First-principles data

Task: estimate the r2SCAN+rVV10 result for a film of Ag(111) on baddeleyite-type HfO2(−111) (remark: this method failed a lab check: a work of adhesion's change between two substrates).
Answer: separation work 0.750 J/m2, adhesion energy W_ad (capped at twice the metal's surface energy) 0.752 J/m2 and contact angle 113 degrees